Computed values

Y adatom on a free-standing 1T-PtS2 monolayer with a nearest-neighbour S divacancy across the layer, one vacancy in the top and one in the bottom face by r2SCAN+rVV10 (remark: this method missed its lab check; the empty opening is metastable) -> energy at the penetration transition state, referenced to the free atom -5.97 eV, transition-state energy for passing through the sheet, relative to bulk Y -1.64 eV, transition-state energy for passing through the sheet, relative to an adatom on the pristine sheet -1.14 eV
individual P atom on a defect-free, free-standing trigonal prismatic (1H) MoS2 monolayer by rev-vdW-DF2 on r2SCAN+rVV10 geometries (remark: r2SCAN+rVV10 missed the one such barrier measured; partly strain, at r2SCAN+rVV10's lattice constant) -> E_TS for permeation (relative to the free atom) 2.07 eV
Mg adatom on a free-standing 1H-MoTe2 monolayer with a V_Te2 column vacancy (top and bottom Te of the same column missing) by HSE06+rVV10 on r2SCAN+rVV10 geometries (remark: the same calculation in r2SCAN+rVV10 missed its lab check; may not be converged) -> energy at the penetration transition state, referenced to the free atom -1.14 eV, transition-state energy for passing through the sheet, relative to an adatom on the pristine sheet -0.76 eV
one Cs atom on free-standing monolayer 1H-NbS2 with two S vacancies, one in each face and as close as they can be by rev-vdW-DF2 (remark: the same calculation in r2SCAN+rVV10 missed its lab check) -> energy at the penetration transition state, referenced to the free atom 1.16 eV, transition-state energy for passing through the sheet, relative to bulk Cs 1.88 eV, transition-state energy for passing through the sheet, relative to an adatom on the pristine sheet 4.93 eV
one Re atom on free-standing monolayer 1H-MoS2 with Re in place of one Mo by r2SCAN+rVV10 (remark: this method missed its lab check) -> energy at the penetration transition state, referenced to the free atom -1.05 eV, transition-state energy for passing through the sheet, relative to bulk Re 6.91 eV, transition-state energy for passing through the sheet, relative to an adatom on the pristine sheet 0.64 eV
one Si atom on free-standing graphene with a single C vacancy whose 3 rim atoms are replaced by N by RPBE-D3(0) on r2SCAN+rVV10 geometries (remark: r2SCAN+rVV10 missed the one such barrier measured; partly strain, at r2SCAN+rVV10's lattice constant) -> E_TS for permeation (relative to the free atom) -2.26 eV, energy relative to an adatom on the pristine sheet, at the transition state for passing through -1.83 eV